4H-CSi (P63mc), P_{C}–B_{C} complex, 4H polytype, charge +1, spin 1/2, on the quasi-cubic site of C and the quasi-cubic site of C, about C1 symmetry, nucleus: Si with 2 C at 1.84 to 1.85 Å, 1 B at 1.93 Å and 1 P at 2.17 Å, 1.93 Å from the atom with the most spin; HSE06; net spin on the atom (in its Voronoi cell): 0.046 electrons; net s spin on the atom (in its PAW sphere): 0.003 electrons; net p spin on the atom (in its PAW sphere): 0.022 electrons; net d spin on the atom (in its PAW sphere): 0.010 electrons
Ge(111), with one H on each top Ge atom, etch step (*Ge)SiH2Cl + HF(g) + H2O(g) → *GeH + H2O(g) + SiH2ClF(g) (HF breaking the last Si-Ge back bond, with H2O as the proton's relay), 1.25 nm² cell; transition-state theory on HSE06-D3(BJ)//r2SCAN+rVV10 (remark: r2SCAN+rVV10 missed its lab check on barriers); log10 of the rate constant of crossing the barrier in s⁻¹ (from the adsorbed state, 25 °C): -7.6; log10 of the rate constant of crossing the barrier in s⁻¹ (from the adsorbed state, 250 °C): -0.4; log10 of the rate constant of crossing the barrier in s⁻¹ (from the adsorbed state, 600 °C): 3.3
planar-constrained layered hexagonal phase of AlN with 2.08% of the cations replaced by Ca and 2.08% of the anions by O, zero stress, one Al47CaN47O special quasirandom structure (SQS); HSE06 on r2SCAN+rVV10 geometries (remark: this method missed its lab check); theoretical band gap (counting any defect levels): 4.59 eV
W monomer on Ta(110) with a quarter of the first-layer atoms replaced by Mo; PBEsol (remark: not checked against measurements; the added element's arrangement is assumed); hopping diffusion barrier in the easiest direction: 1.332 eV; barrier for exchange with a surface atom: 1.823 eV
reaction Mo((CH3)3CN)2(N(CH3)2)2* → Mo(CH3C(CH2)(CH3)N)((CH3)3CN)(N(CH3)2)2* + H* on Mo(321) precovered with 7.8 O per nm², surface cell area 1.67 nm²; harmonic transition-state theory on r2SCAN+rVV10//rev-vdW-DF2 (remark: the same calculation in rev-vdW-DF2 missed its lab check on clean surfaces' barriers; the layer rearranges into a higher form than its reference, and a lower one may exist; may be too fast, as any rise to the separated fragments isn't counted); log10 of the reaction probability per collision from the gas (300 °C, if the layer doesn't block it): 0.0
In-Ga-Zn oxide (amorphous, 3:2:1 metal atomic ratio), O atom (bonded to 3 In and 1 Ga; 2.60 Å from the defect) at an O vacancy (charge +2; the missing O was bonded to 4 In; nearest metals In at 2.2 Å, In at 2.4 Å, In at 2.5 Å, In at 2.5 Å and In at 3.0 Å); LAK on r2SCAN geometries (remark: such values missed their lab check; a learned potential made the glass); quadrupole coupling C_Q of ¹⁷O: 3.24 MHz
amorphous indium gallium oxide with an atomic In:Ga ratio of 3:1, In atom (bonded to 5 O; 3.80 Å from the defect) at interstitial H (charge +1; as a hydroxyl; nearest metals In at 2.5 Å, In at 2.7 Å, In at 2.9 Å, In at 3.0 Å and In at 3.1 Å); LAK on r2SCAN geometries (remark: such values missed their lab check, which had only other elements; a learned potential made the glass); quadrupole coupling C_Q of ¹¹⁵In: -247 MHz
zinc-blende BN, Ni_{B}, charge +1, spin 1, about Cs symmetry, nucleus: B with 4 N at 1.55 to 1.57 Å, 2.58 Å from the atom with the most spin; r2SCAN on HSE06 geometries; quadrupole coupling eQVzz/h of ¹¹B: -0.31 MHz; net spin on the atom (in its Voronoi cell): -0.003 electrons
amorphous SiO2 after drying, with 1.4 free OH/nm² and exposed, strained Si centers, C atom (bonded to 3 H and C; 3.6 Å above the adsorbate-free surface's top heavy atom) of intact adsorbed AlEt3, θ = 0.69 nm⁻²; r2SCAN on r2SCAN+rVV10 geometries (remark: one small patch, and a learned potential made the glass; the surface is metastable, as it has a lower form; at best metastable, as a reacted form is lower); Bader charge of C (ground state): -0.02 e; Bader charge of C (with the core hole, counting its charge): -1.07 e; adsorbate's gain of Bader electrons with the core hole (which overstates the charge transfer): 0.05
diamond cubic Si (Fd-3m), Ag on Si's site, charge +1, spin 1, about Cs symmetry, nucleus: Si with 4 Si at 2.35 to 2.36 Å, 6.79 Å from the atom with the most spin, mean of 5 alike; r2SCAN on HSE06 geometries (remark: the ground state is unsure; the isotropic part lacks core polarization); isotropic ²⁹Si hyperfine coupling a: -10.2 MHz; axial ²⁹Si hyperfine coupling b (A∥ = a + 2b): -2.24 MHz
aluminum nitride AlN, Os_{Al}, charge +2, spin 1/2, about Cs symmetry, nucleus: N with 1 Os at 1.94 Å and 3 Al at 1.94 to 1.95 Å, 1.94 Å from the atom with the most spin; r2SCAN on HSE06 geometries (remark: in a test radical the isotropic part was over 25% off the all-electron value); isotropic ¹⁴N hyperfine coupling a: 0.43 MHz; axial ¹⁴N hyperfine coupling b (A∥ = a + 2b): 1.65 MHz
N2H4* dissociation to NH2NH* + H* on O/Ru(0001) with 5.9 O atoms/nm², surface cell area 1.02 nm²; harmonic transition-state theory on rev-vdW-DF2 (remark: this method missed its lab check on clean surfaces' barriers); log10 of the forward rate constant in s⁻¹ (200 °C): 4.2; log10 of the forward rate constant in s⁻¹ (300 °C): 5.8; log10 of the forward rate constant in s⁻¹ (400 °C): 6.9; log10 of the backward rate constant in s⁻¹ (300 °C, per site at unit coverages): 2.9
hydroxylated hexagonal La2O3(0001), with 10.0 OH per nm², band of the O-H stretch of weakly hydrogen-bonded OH bonded to Hf and two La (one mode per cell) at the reacting site after the step O-HfCl3* + H2O → O-HfCl2(OH)* + HCl (earlier: HfCl4 binds at O-H and loses Cl as HCl), 1.2 nm² cell; r2SCAN+rVV10 (remark: such values missed their lab check in r2SCAN+rVV10; one of several forms of this termination; the product may have lower forms); harmonic wavenumber: 3710 cm-1; harmonic wavenumber with D in place of H: 2699 cm-1
bare monoclinic HfO2(-111), N atom (bonded to 2 C and Si, and to Hf of the surface) of intact adsorbed SiH3(NiPr2), coverage 0.76 per nm²; PBEsol ΔSCF on r2SCAN+rVV10 geometries (remark: its lab check passed, but had no case like this; at best metastable, as a reacted form is lower); core-level N 1s binding energy (from the vacuum level of the adsorbate-free surface, calibrated to one measured line): 403.47 eV
gallium nitride GaN, F_{i}–O_{N} complex, Cs-symmetric defect, net charge 0; r2SCAN; bond length O-Ga (the shortest at the defect, 72-site cell, one k-point): 1.871 Å; bond length F-Ga (the shortest at the defect, 72-site cell, one k-point): 1.911 Å; net spin moment: 0 μB
*CoH(PF3) → *Co(PF3) + *H on the Co/Si-terminated CoSi2(110) facet; r2SCAN+rVV10//rev-vdW-DF2 (remark: this method puts whole depositions too far uphill); reaction energy (each species adsorbed separately): -0.77 eV
cubic Mo3Al intermetallic (Pm-3n), platinum diffusion via vacancies, Mo-site species + V_Mo pair, chemical-potential range cut off by elemental precipitation or spontaneous vacancies, stability against other compounds not imposed; PBEsol on r2SCAN geometries (remark: the same calculation in r2SCAN missed its lab check; an upper bound; diffusion in real samples may be far faster); activation energy of diffusion with equilibrium vacancies (Mo-rich): 5.80 eV; activation energy of diffusion with equilibrium vacancies (Al-rich): 5.48 eV
SiO2/4H-SiC (polar faces), C atom (bonded to 4 Si at 1.90 to 2.03 Å; 1.2 Å from the defect's centre; 0.5 Å into the 4H-SiC from the interface at the C face (000-1) of 4H-SiC) at an O vacancy (charge 0; 0.7 Å into the amorphous SiO2 from the interface at the C face (000-1) of 4H-SiC) in a stack; PBEsol ΔSCF on HSE06 geometries (remark: atoms' shifts narrowly missed their lab check; one small model of the interface); core-level C 1s binding-energy shift (relative to the mean line inside the 4H-SiC without the defect): 0.61 eV; initial-state part of the C 1s shift (relative to the mean line inside the 4H-SiC without the defect): 0.63 eV; final-state (screening) part of the C 1s shift (relative to the mean line inside the 4H-SiC without the defect): -0.02 eV
Zn_Si point defect close to the interface of amorphous SiO2 on amorphous InGaZnO4, z = 1.0 Å into a-SiO2 (z = 0 at interface 1), bonding neighbors: 4 O; r2SCAN (remark: one site in one model; shallow levels aren't counted; includes a wider rearrangement of the stack); stable charge with the Fermi level at the VBM of amorphous InGaZnO4: 2 e; stable charge with the Fermi level at the CBM of amorphous InGaZnO4: -2 e
cubic hafnium nitride HfN (Fm-3m), free-standing [110] NW (diameter 0.8 nm), wire stoichiometry Hf7N7, 14 atoms in the 1D unit cell; PBEsol on rescaled r2SCAN geometries (remark: not checked against measurements); excess energy over the bulk crystal (0 K): 0.996 eV/atom; excess energy per nominal surface area (0 K): 2.82 J/m²
pristine (0001) facet of β-phase Si3N4, intact adsorbed H2O2, θ = 0.67 nm⁻²; r2SCAN on r2SCAN+rVV10 geometries (remark: the surface is metastable, as it has a lower form; at best metastable, as a reacted form is lower); shift of the vacuum level by the adsorbate (relative to the adsorbate-free surface): -0.17 eV
amorphous In-Zn oxide (In:Zn = 2:1), O atom (bonded to 2 In and 1 Zn; to 3 In and 1 Zn without the defect; 2.62 Å from the defect) at interstitial H (charge -1; as a hydroxyl; nearest metals In at 2.4 Å, In at 2.6 Å, Zn at 2.7 Å, Zn at 2.7 Å and In at 2.8 Å); HSE06 on r2SCAN geometries (remark: such values missed their lab check; a learned potential made the glass; it may ionize in a larger cell; metals trap two of the electrons, and in HSE06 such forms are almost never as stable as charge +1); quadrupole coupling C_Q of ¹⁷O: 4.66 MHz
bare wz-ZnO(10-10) slab, etch step F2(g) → 2 F (each on 2 Zn) (F2 breaking its F-F bond), 1.34 nm² surface cell; HSE06-D3(BJ)//r2SCAN+rVV10 (remark: not checked against measurements; its electronic state is in doubt); reaction energy (from the separated reactants to the product): -2.22 eV
amorphous indium zinc oxide with an atomic In:Zn ratio of 5:1, O atom (bonded to 4 In at 2.07 to 2.36 Å) (the higher in coupling of 2 such), undefected host, quenched structure no. 3; r2SCAN with semicore states (remark: such values missed their lab check; a learned potential made the glass; the sign means little, as η is near 1); quadrupole coupling C_Q of ¹⁷O: 2.27 MHz